First-principles data

DD-r²SCAN run on GaInO4Zn [P2/m], defect pair of Mg incorporated on the Zn sublattice and N incorporated on the O sublattice (Mg_Zn–N_O), ordered cation arrangement, at the O site with 2 Ga and 2 Zn nearest neighbours, mean distance 2.03 Å, net magnetization 1 μB in charge state +2 and 0 μB in charge state +1, metastable structure in charge state +2 (remark: one charge is never the lowest (negative U); the pair isn't bound at some charges; such values missed their lab check) finished: vertical luminescence energy for conduction-band electron capture, initial defect charge +2 = 0.81 eV, vertical absorption energy for exciting an electron from the defect at charge +1 to the conduction band = 3.93 eV, vertical PL energy, valence band hole captured by the defect at q = +1 = 0.15 eV, vertical photoionisation energy for hole release from charge state +2 = 3.27 eV
DFT-r2SCAN run on HfO4Zr [Pc], C incorporated on the O sublattice (C_O), O site, 2 Hf + 2 Zr neighbours at a mean 2.19 Å, net moment 1 μB at charge +3 and 0 μB at charge +2 (remark: it has rearranged away from the named sites; such energies were too low in their lab check) finished: vertical luminescence energy for conduction-band electron capture, initial defect charge +3 = 1.27 eV, vertical absorption energy for exciting an electron from the defect at charge +2 to the conduction band = 3.40 eV
DFT-HSE06 run on bixbyite In2O3 [Ia-3], defect pair of Ti incorporated on the In sublattice and a missing In atom (Ti_In–V_In), In sites with 6 O ligands, mean bond length 2.18 Å, and 6 O ligands, mean bond length 2.19 Å, net spin moment 1 μB when the charge is -1 and 0 μB when it is -2, metastable geometry at charge -1 (remark: one charge is never the lowest (negative U); the host also self-traps holes; such energies were too low in their lab check) finished: vertical PL energy, valence band hole captured by the defect at q = -2 = 0.55 eV
DD-r²SCAN run on monoclinic ZrO2 [P21/c], Zn on Zr's site, net spin 1 μB at charge -1 and 0 μB at charge -2 (remark: one charge is never the lowest (negative U); such values missed their lab check) finished: vertical luminescence energy for conduction-band electron capture, initial defect charge -1 = 3.05 eV, vertical absorption energy for exciting an electron from the defect at charge -2 to the conduction band = 5.68 eV
DD-r²SCAN run on hexagonal La2O3 [P-3m1], Ge on La's site, net spin 1 μB at charge 0 and 0 μB at charge -1, in a metastable form at charge 0 (remark: one charge is never the lowest (negative U); such values missed their lab check) finished: vertical luminescence energy for conduction-band electron capture, initial defect charge 0 = 1.72 eV, vertical absorption energy for exciting an electron from the defect at charge -1 to the conduction band = 4.39 eV
HISS run on α-quartz O2Si, defect pair of C incorporated on the Si sublattice and the H interstitial (C_Si–H_i), net magnetization 0 μB (q = +1), 1 μB (q = 0), metastable geometry for q = 0 (remark: one charge is never the lowest (negative U); such values missed their lab check) finished: vertical luminescence energy for conduction-band electron capture, initial defect charge +1 = 1.05 eV, vertical absorption energy for exciting an electron from the defect at charge 0 to the conduction band = 6.07 eV, vertical PL energy, valence band hole captured by the defect at q = 0 = 2.90 eV, vertical photoionisation energy for hole release from charge state +1 = 7.92 eV
DD-r²SCAN run on cubic O3Y2, Sn incorporated on the Y sublattice (Sn_Y), 6-coordinate Y site, mean Y–O bond length 2.28 Å, spin-only moments 1 μB (charge -2) and 0 μB (charge -3) (remark: one charge is never the lowest (negative U); the host also self-traps holes; such values missed their lab check) finished: vertical PL energy, valence band hole captured by the defect at q = -3 = 5.16 eV
DFT-HSE06 run on diamond cubic Si [Fd-3m], Zn on Si's site next to interstitial C, net spin 0 μB at charge 0 and 1 μB at charge -1, in a metastable form at charge 0 (remark: the same atoms are lower as another defect; such energies were too low in their lab check) finished: vertical luminescence energy for conduction-band electron capture, initial defect charge 0 = 0.51 eV, vertical absorption energy for exciting an electron from the defect at charge -1 to the conduction band = 0.65 eV, vertical PL energy, valence band hole captured by the defect at q = -1 = 0.49 eV, vertical photoionisation energy for hole release from charge state 0 = 0.63 eV